{"formula": "Pt9FeW2", "sg": "#123", "xc": "EAM (force field)", "isotropic shear modulus μ (Hill approximation) [GPa]": 48.34, "Young's modulus E in the Hill approximation [GPa]": 135.6, "elastic modulus C11 [GPa]": 284.3, "elastic modulus C12 [GPa]": 221.7, "elastic modulus C13 [GPa]": 207.9, "elastic modulus C33 [GPa]": 252.0}
{"formula": "CoIr5Ta2", "sg": "#38", "xc": "PET-OMat-S (machine-learned potential)", "isotropic shear modulus μ (Hill approximation) [GPa]": 147.5, "Young's modulus E in the Hill approximation [GPa]": 379.7, "Poisson's ratio from the Hill-averaged bulk and shear moduli": 0.287, "polycrystalline longitudinal sound velocity [km s⁻¹]": 5.035, "polycrystalline transverse sound velocity [km s⁻¹]": 2.750, "ΘD (elastic) [K]": 372.6}
{"formula": "Ge4RuP4", "sg": "#1", "xc": "MACE-MPA-0+D3(BJ) (machine-learned potential)", "isotropic shear modulus μ (Hill approximation) [GPa]": 49.47, "Young's modulus E in the Hill approximation [GPa]": 129.7, "Poisson's ratio from the Hill-averaged bulk and shear moduli": 0.311, "polycrystalline longitudinal sound velocity [km s⁻¹]": 5.835, "polycrystalline transverse sound velocity [km s⁻¹]": 3.056, "ΘD (elastic) [K]": 388.6}
{"formula": "AlAgO2", "sg": "#194", "xc": "DFT-PBEsol", "isotropic shear modulus μ (Hill approximation) [GPa]": 64.18, "Young's modulus E in the Hill approximation [GPa]": 171.2, "elastic modulus C11 [GPa]": 303.2, "elastic modulus C12 [GPa]": 86.02, "elastic modulus C13 [GPa]": 73.59}
{"formula": "Pd7Ti2", "sg": "#12", "xc": "EAM (force field)", "isotropic shear modulus μ (Hill approximation) [GPa]": 35.77, "Young's modulus E in the Hill approximation [GPa]": 99.84, "Poisson's ratio from the Hill-averaged bulk and shear moduli": 0.396, "polycrystalline longitudinal sound velocity [km s⁻¹]": 4.621, "polycrystalline transverse sound velocity [km s⁻¹]": 1.921, "ΘD (elastic) [K]": 256.8}
{"formula": "Ti5Ga", "sg": "Cmmm", "xc": "MACE-MPA-0 (machine-learned potential)", "isotropic shear modulus μ (Hill approximation) [GPa]": 31.57, "Young's modulus E in the Hill approximation [GPa]": 86.66, "Poisson's ratio from the Hill-averaged bulk and shear moduli": 0.372, "polycrystalline longitudinal sound velocity [km s⁻¹]": 5.504, "polycrystalline transverse sound velocity [km s⁻¹]": 2.482, "ΘD (elastic) [K]": 326.1}
{"formula": "Mn3Pd", "sg": "Imm2", "xc": "MACE-MPA-0 (machine-learned potential)", "isotropic shear modulus μ (Hill approximation) [GPa]": 48.91, "Young's modulus E in the Hill approximation [GPa]": 124.4, "Poisson's ratio from the Hill-averaged bulk and shear moduli": 0.272, "polycrystalline longitudinal sound velocity [km s⁻¹]": 4.348, "polycrystalline transverse sound velocity [km s⁻¹]": 2.433, "ΘD (elastic) [K]": 337.6}
{"formula": "perovskite YbKF3", "xc": "DFT-PBEsol", "remark": "4f levels left out", "isotropic shear modulus μ (Hill approximation) [GPa]": 33.42, "Young's modulus E in the Hill approximation [GPa]": 85.94, "elastic modulus C11 [GPa]": 160.6, "elastic modulus C12 [GPa]": 20.05, "elastic modulus C44 [GPa]": 19.27}
{"formula": "HgGe3C2", "sg": "#156", "xc": "PET-MAD-S 1.6 (machine-learned potential)", "isotropic shear modulus μ (Hill approximation) [GPa]": 41.57, "Young's modulus E in the Hill approximation [GPa]": 109.6, "elastic modulus C11 [GPa]": 138.6, "elastic modulus C12 [GPa]": 66.43, "elastic modulus C13 [GPa]": 73.74, "elastic modulus C33 [GPa]": 223.8}
{"formula": "CoAu4Cu3", "sg": "P3m1", "xc": "EAM (force field)", "isotropic shear modulus μ (Hill approximation) [GPa]": 33.37, "Young's modulus E in the Hill approximation [GPa]": 93.22, "elastic modulus C11 [GPa]": 202.1, "elastic modulus C12 [GPa]": 145.5, "elastic modulus C13 [GPa]": 113.3, "elastic modulus C33 [GPa]": 207.9}
{"formula": "Pd4PtFeMn4", "sg": "#99", "xc": "MACE-MPA-0 (machine-learned potential)", "remark": "not the ground state; doubtful: it relaxed to a cell whose proportions differ from the given one's by over 8%", "isotropic shear modulus μ (Hill approximation) [GPa]": 34.14, "Young's modulus E in the Hill approximation [GPa]": 94.66, "elastic modulus C11 [GPa]": 141.1, "elastic modulus C12 [GPa]": 132.2, "elastic modulus C13 [GPa]": 142.5, "elastic modulus C33 [GPa]": 167.2}
{"formula": "GaAlNi6Si4", "sg": "#191", "xc": "PET-OMat-S (machine-learned potential)", "isotropic shear modulus μ (Hill approximation) [GPa]": 90.11, "Young's modulus E in the Hill approximation [GPa]": 226.9, "elastic modulus C11 [GPa]": 274.3, "elastic modulus C12 [GPa]": 100.1, "elastic modulus C13 [GPa]": 80.33, "elastic modulus C33 [GPa]": 346.4}
{"formula": "PbCu8", "sg": "#139", "xc": "SevenNet-0 (machine-learned potential)", "isotropic shear modulus μ (Hill approximation) [GPa]": 17.95, "Young's modulus E in the Hill approximation [GPa]": 50.91, "elastic modulus C11 [GPa]": 116.0, "elastic modulus C12 [GPa]": 103.0, "elastic modulus C13 [GPa]": 90.22, "elastic modulus C33 [GPa]": 132.9}
{"formula": "Zn4Hg2S5Se", "sg": "P3m1", "xc": "Stillinger-Weber (force field)", "isotropic shear modulus μ (Hill approximation) [GPa]": 25.28, "Young's modulus E in the Hill approximation [GPa]": 68.70, "elastic modulus C11 [GPa]": 118.7, "elastic modulus C12 [GPa]": 63.06, "elastic modulus C13 [GPa]": 61.59, "elastic modulus C33 [GPa]": 121.7}
{"formula": "Pb3Mn3Se5Te", "sg": "#156", "xc": "SevenNet-l3i5 (machine-learned potential)", "isotropic shear modulus μ (Hill approximation) [GPa]": 20.17, "Young's modulus E in the Hill approximation [GPa]": 53.45, "elastic modulus C11 [GPa]": 69.65, "elastic modulus C12 [GPa]": 39.29, "elastic modulus C13 [GPa]": 38.77, "elastic modulus C33 [GPa]": 87.21}
{"formula": "MnPdHf", "sg": "#107", "xc": "PET-OMat-S (machine-learned potential)", "remark": "not the ground state", "isotropic shear modulus μ (Hill approximation) [GPa]": 44.66, "Young's modulus E in the Hill approximation [GPa]": 118.4, "elastic modulus C11 [GPa]": 148.8, "elastic modulus C12 [GPa]": 107.7, "elastic modulus C13 [GPa]": 93.18, "elastic modulus C33 [GPa]": 135.7}
{"formula": "Ag15Pt", "sg": "#187", "xc": "GFN1-xTB (tight binding)", "isotropic shear modulus μ (Hill approximation) [GPa]": 24.87, "Young's modulus E in the Hill approximation [GPa]": 69.74, "elastic modulus C11 [GPa]": 153.8, "elastic modulus C12 [GPa]": 109.2, "elastic modulus C13 [GPa]": 93.49, "elastic modulus C33 [GPa]": 166.3}
{"formula": "TiHfMn4", "sg": "P-3m1", "xc": "SevenNet-0 (machine-learned potential)", "isotropic shear modulus μ (Hill approximation) [GPa]": 32.18, "Young's modulus E in the Hill approximation [GPa]": 91.20, "elastic modulus C11 [GPa]": 247.6, "elastic modulus C12 [GPa]": 168.0, "elastic modulus C13 [GPa]": 152.7, "elastic modulus C33 [GPa]": 215.4}
{"formula": "Ba2NaO6Br", "sg": "#225", "xc": "MACE-MPA-0 (machine-learned potential)", "isotropic shear modulus μ (Hill approximation) [GPa]": 39.58, "Young's modulus E in the Hill approximation [GPa]": 100.0, "elastic modulus C11 [GPa]": 119.5, "elastic modulus C12 [GPa]": 46.04, "elastic modulus C44 [GPa]": 41.61, "Poisson's ratio from the Hill-averaged bulk and shear moduli": 0.264}
{"formula": "Al5Ti4Rh", "sg": "#123", "xc": "PET-MAD-S 1.6 (machine-learned potential)", "isotropic shear modulus μ (Hill approximation) [GPa]": 75.93, "Young's modulus E in the Hill approximation [GPa]": 188.9, "elastic modulus C11 [GPa]": 237.4, "elastic modulus C12 [GPa]": 49.96, "elastic modulus C13 [GPa]": 91.30, "elastic modulus C33 [GPa]": 169.8}
{"formula": "Hf6Ta", "sg": "#139", "xc": "DFT-PBEsol", "isotropic shear modulus μ (Hill approximation) [GPa]": 38.78, "Young's modulus E in the Hill approximation [GPa]": 104.7, "elastic modulus C11 [GPa]": 178.9, "elastic modulus C12 [GPa]": 62.05, "elastic modulus C13 [GPa]": 106.6, "elastic modulus C33 [GPa]": 139.3}
{"formula": "BaCsI3", "sg": "#63", "xc": "MACE-MPA-0 (machine-learned potential)", "isotropic shear modulus μ (Hill approximation) [GPa]": 4.63, "Young's modulus E in the Hill approximation [GPa]": 12.21, "Poisson's ratio from the Hill-averaged bulk and shear moduli": 0.318, "polycrystalline longitudinal sound velocity [km s⁻¹]": 2.101, "polycrystalline transverse sound velocity [km s⁻¹]": 1.085, "ΘD (elastic) [K]": 95.13}
{"formula": "BiScNa2Se2S2", "sg": "#10", "xc": "PET-MAD-S 1.6 (machine-learned potential)", "isotropic shear modulus μ (Hill approximation) [GPa]": 28.37, "Young's modulus E in the Hill approximation [GPa]": 69.62, "Poisson's ratio from the Hill-averaged bulk and shear moduli": 0.227, "polycrystalline longitudinal sound velocity [km s⁻¹]": 4.186, "polycrystalline transverse sound velocity [km s⁻¹]": 2.488, "ΘD (elastic) [K]": 285.8}
{"formula": "GaPt2Mg2", "sg": "#71", "xc": "PET-MAD-S 1.6 (machine-learned potential)", "isotropic shear modulus μ (Hill approximation) [GPa]": 49.54, "Young's modulus E in the Hill approximation [GPa]": 127.8, "Poisson's ratio from the Hill-averaged bulk and shear moduli": 0.290, "polycrystalline longitudinal sound velocity [km s⁻¹]": 4.151, "polycrystalline transverse sound velocity [km s⁻¹]": 2.257, "ΘD (elastic) [K]": 289.5}